r2SCAN with HSE06 band edges run on orthorhombic perovskite YGaO3, Mg_{Ga} finished: E_ZPL (electron capture, initial charge 0) = 4.95 eV, relaxation energy for electron capture in charge state 0 = 1.10 eV, mean energy of the phonons coupled to electron capture by a center of charge 0 = 55 meV, S (Huang–Rhys, lower bound) for e⁻ capture at q = 0 = 19.8, classical nonradiative multiphonon (NMP) barrier for electron capture in charge state 0 = 3.38 eV, emission peak energy for radiative electron capture in charge state 0 = 3.85 eV
r2SCAN+rVV10 with HSE06 band edges run on Rb2PtCl6 (rubidium hexachloroplatinate(IV)) [Fm-3m], Ni_{Pt} (remark: further charges may be stable) finished: zero-phonon line energy E_ZPL for capture of a hole by the defect with charge -1 = 2.18 eV, lattice reorganization energy λ (h⁺ capture, initial q = -1) = 0.67 eV, average phonon energy for hole capture in charge state -1 = 21 meV, lower bound on the Huang–Rhys factor S for hole capture in charge state -1 = 32.2, classical NMP hole-capture barrier (initial charge state -1) = 0.84 eV, Eem (radiative h⁺ capture, initial charge -1) = 1.51 eV
r2SCAN+rVV10 with HSE06 band edges run on Mg3TeSe2 [Cc], Te_{i} finished: E_ZPL (electron capture, initial charge +2) = 2.11 eV, relaxation energy for electron capture in charge state +2 = 0.82 eV, mean energy of the phonons coupled to electron capture by a center of charge +2 = 19 meV, S (Huang–Rhys, lower bound) for e⁻ capture at q = +2 = 42.7, classical nonradiative multiphonon (NMP) barrier for electron capture in charge state +2 = 0.51 eV, emission peak energy for radiative electron capture in charge state +2 = 1.29 eV
r2SCAN with HSE06 band edges run on BiSnSbO6 [P312], Al_{Sn} (remark: further charges may be stable) finished: E_ZPL (electron capture, initial charge 0) = 3.19 eV, relaxation energy for electron capture in charge state 0 = 1.22 eV, mean energy of the phonons coupled to electron capture by a center of charge 0 = 53 meV, S (Huang–Rhys, lower bound) for e⁻ capture at q = 0 = 22.8, classical nonradiative multiphonon (NMP) barrier for electron capture in charge state 0 = 0.80 eV, emission peak energy for radiative electron capture in charge state 0 = 1.97 eV